First-principles data

When Fm-3m RbF(100) on C2221 BaNb2O6(021) is calculated with r2SCAN+rVV10, the work of separation is 0.643 J m⁻², the smallest cross-interface atomic separation is 2.10 angstrom and the interface dipole (ID) is -0.893 eV.